DFT results

compound; symmetry; system; method; remark; surface energy relative to the bulk and H2 molecules [J/m²]
hexagonal-diamond Ge; P63/mmc; (10-11) surface, 7.7 Å film, hydrogen-capped; r²SCAN; doubtful: it includes the strain energy of another functional's geometry; 0.482
GeSi₅; #156; (112̄0) surface plane, 7.8 Å thick hydrogen-passivated film; r²SCAN; doubtful: it includes the strain energy of another functional's geometry; 0.162
2H-silicon carbide; #186; (101̄0) surface plane, 8.0 Å thick hydrogen-passivated film; r²SCAN; -; 0.008
zinc-blende SiGe; F-43m; (110) surface, 15.8 Å film, hydrogen-capped; LDA; doubtful: it includes the strain energy of another functional's geometry; 0.204